Computed values

- amorphous Ga-Zn oxide (Ga:Zn = 1:2), Zn atom (bonded to 4 O; 3.36 Å from the defect) (the higher in coupling of 2 such) at an O vacancy holding one H (charge +1; as H on metal; the missing O was bonded to 1 Ga and 3 Zn; nearest metals Ga at 1.7 Å, Zn at 2.2 Å, Zn at 2.3 Å, Zn at 2.6 Å and Zn at 3.4 Å): LAK on r2SCAN geometries (remark: such values missed their lab check; a learned potential made the glass) quadrupole coupling C_Q of ⁶⁷Zn 22.5 MHz
- a-GaZnO (Ga:Zn = 1:1), Zn atom (bonded to 4 O at 1.91 to 2.11 Å) (the lower in coupling of 2 such), defect-free, quenched sample 7: r²SCAN (remark: such values missed their lab check; a learned potential made the glass) quadrupole coupling C_Q of ⁶⁷Zn 21.1 MHz, field-gradient asymmetry η 0.50
- amorphous In-Ga-Zn oxide (In:Ga:Zn = 3:1:1), Zn atom (bonded to 3 O; to 4 O without the defect; 3.63 Å from the defect) at interstitial H (charge -1; as a hydroxyl; nearest metals Ga at 2.6 Å, Ga at 2.7 Å, In at 2.7 Å, In at 2.8 Å and In at 3.2 Å): LAK on r2SCAN geometries (remark: such values missed their lab check; a learned potential made the glass; metals trap two of the electrons, and in HSE06 such forms are almost never as stable as charge +1) quadrupole coupling C_Q of ⁶⁷Zn 31.1 MHz
- amorphous In-Ga-Zn oxide (In:Ga:Zn = 2:1:3), Zn atom (bonded to 4 O; 3.66 Å from the defect) at an O vacancy with two H 3.6 and 3.9 Å away (charge +2; as one H on metal and a hydroxyl; the missing O was bonded to 1 In and 3 Zn; the metals nearest to the vacant site are Zn at 1.7 Å, Zn at 2.2 Å, Zn at 2.2 Å, In at 2.5 Å and Zn at 3.0 Å): r²SCAN (remark: such values missed their lab check; a learned potential made the glass) quadrupole coupling C_Q of ⁶⁷Zn 29.3 MHz, field-gradient asymmetry η 0.73
- amorphous multicomponent oxide with In, Ga and Zn cations in a mole ratio of 1:3:6, Zn atom (bonded to 4 O; 3.48 Å from the defect) at interstitial H (charge +1; as a hydroxyl; nearest metals Zn at 2.3 Å, Zn at 2.4 Å, Zn at 2.5 Å, Ga at 2.8 Å and Zn at 2.8 Å): HSE06 on r2SCAN geometries (remark: such values missed their lab check; a learned potential made the glass) quadrupole coupling C_Q of ⁶⁷Zn 16.8 MHz
- a-GaZnO (Ga:Zn = 1:5), Zn atom (bonded to 4 O at 1.91 to 2.02 Å), defect-free, quenched sample 5: r²SCAN (remark: such values missed their lab check; a learned potential made the glass; the sign means little, as η is near 1) quadrupole coupling C_Q of ⁶⁷Zn -22.0 MHz, field-gradient asymmetry η 0.93
- amorphous multicomponent oxide with In, Ga and Zn cations in a mole ratio of 1:1:4, Zn atom (bonded to 4 O at 1.92 to 2.03 Å), defect-free, quenched sample 6: r²SCAN (remark: such values missed their lab check; a learned potential made the glass) quadrupole coupling C_Q of ⁶⁷Zn 18.2 MHz, field-gradient asymmetry η 0.05
- a-InZnO (In:Zn = 5:1), Zn atom (bonded to 4 O; 3.54 Å from the defect) at interstitial H (charge +1; as a hydroxyl; nearest metals Zn at 2.5 Å, In at 2.6 Å, In at 2.7 Å, In at 2.9 Å and In at 3.1 Å): LAK on r2SCAN geometries (remark: such values missed their lab check; a learned potential made the glass) quadrupole coupling C_Q of ⁶⁷Zn 19.7 MHz
- a-InZnO (In:Zn = 1:5), Zn atom (bonded to 4 O; 3.38 Å from the defect) at an O vacancy (charge +2; the missing O was bonded to 4 Zn; nearest metals Zn at 1.9 Å, Zn at 1.9 Å, Zn at 2.1 Å, Zn at 2.3 Å and Zn at 3.4 Å): LAK on r2SCAN geometries (remark: such values missed their lab check; a learned potential made the glass; includes a lasting rearrangement of the glass) quadrupole coupling C_Q of ⁶⁷Zn 19.5 MHz
- a-GaZnO (Ga:Zn = 2:1), Zn atom (with a share of the trapped electrons; neighbours O at 1.95, 1.98 and 2.03 Å; nearest metal Zn at 2.45 Å; 2.58 Å from the defect) at interstitial H (charge -1; as a hydroxyl; nearest metals Zn at 2.3 Å, Ga at 2.4 Å, Ga at 2.5 Å, Zn at 2.6 Å and Ga at 3.3 Å): HSE06 on r2SCAN geometries (remark: such values missed their lab check; a learned potential made the glass; it may ionize in a larger cell; metals trap two of the electrons) quadrupole coupling C_Q of ⁶⁷Zn 14.8 MHz, field-gradient asymmetry η 0.40
- a-InZnO (In:Zn = 1:3), Zn atom (bonded to 5 O; 3.67 Å from the defect) at interstitial H (charge -1; as H on metal; nearest metals Zn at 1.6 Å, Zn at 1.9 Å, In at 2.2 Å, Zn at 3.0 Å and Zn at 3.1 Å): LAK on r2SCAN geometries (remark: such values missed their lab check; a learned potential made the glass; usually not the lowest form at this charge) quadrupole coupling C_Q of ⁶⁷Zn 10.8 MHz
- a-InZnO (In:Zn = 1:2), Zn atom (bonded to 4 O; 3.33 Å from the defect) at an O vacancy (charge +2; the missing O was bonded to 2 In and 2 Zn; nearest metals In at 2.4 Å, In at 2.4 Å, Zn at 2.5 Å, Zn at 2.5 Å and Zn at 2.8 Å): r²SCAN (remark: such values missed their lab check; a learned potential made the glass; includes a lasting rearrangement of the glass) quadrupole coupling C_Q of ⁶⁷Zn 15.7 MHz, field-gradient asymmetry η 0.40
- amorphous multicomponent oxide with In, Ga and Zn cations in a mole ratio of 5:1:6, Zn atom (bonded to 4 O; 2.44 Å from the defect) at interstitial H (charge +1; as a hydroxyl; nearest metals Zn at 2.4 Å, Ga at 2.6 Å, Zn at 2.6 Å, Zn at 2.7 Å and In at 2.8 Å): r²SCAN (remark: such values missed their lab check; a learned potential made the glass; the sign means little, as η is near 1) quadrupole coupling C_Q of ⁶⁷Zn -11.9 MHz, field-gradient asymmetry η 0.92
- a-InZnO (In:Zn = 2:1), Zn atom (bonded to 5 O; 3.46 Å from the defect) at interstitial H (charge -1; as H on metal; nearest metals In at 1.8 Å, Zn at 2.2 Å, Zn at 2.5 Å, In at 2.7 Å and In at 3.0 Å): r²SCAN (remark: such values missed their lab check; a learned potential made the glass; usually not the lowest form at this charge; includes a lasting rearrangement of the glass) quadrupole coupling C_Q of ⁶⁷Zn 13.3 MHz, field-gradient asymmetry η 0.21
- amorphous In-Ga-Zn oxide (In:Ga:Zn = 1:2:1), Zn atom (bonded to 5 O; 3.62 Å from the defect) at an O vacancy (charge 0; the missing O was bonded to 1 In and 2 Ga; nearest metals Ga at 1.6 Å, Ga at 1.6 Å, In at 2.9 Å, Ga at 3.1 Å and Zn at 3.1 Å): HSE06 on r2SCAN geometries (remark: such values missed their lab check; a learned potential made the glass) quadrupole coupling C_Q of ⁶⁷Zn -23.5 MHz
- amorphous multicomponent oxide with In, Ga and Zn cations in a mole ratio of 1:4:1, Zn atom (bonded to 4 O; 3.77 Å from the defect) at an O vacancy (charge 0; the missing O was bonded to 1 In and 2 Ga; nearest metals Ga at 1.8 Å, In at 1.8 Å, Ga at 2.6 Å, Ga at 3.3 Å and Ga at 3.3 Å): LAK on r2SCAN geometries (remark: such values missed their lab check; a learned potential made the glass) quadrupole coupling C_Q of ⁶⁷Zn 26.6 MHz
- amorphous In-Ga-Zn oxide (In:Ga:Zn = 10:1:1), Zn atom (neighbours O at 1.93, 1.93, 1.96 and 2.08 Å; nearest metal In at 2.95 Å; 2.21 Å from the defect) at an O vacancy (charge +2; the missing O was bonded to 3 In and 1 Zn; nearest metals In at 2.0 Å, Zn at 2.2 Å, In at 2.2 Å, In at 2.9 Å and Zn at 3.1 Å): HSE06 on r2SCAN geometries (remark: such values missed their lab check; a learned potential made the glass; includes a lasting rearrangement of the glass) quadrupole coupling C_Q of ⁶⁷Zn 22.2 MHz, field-gradient asymmetry η 0.67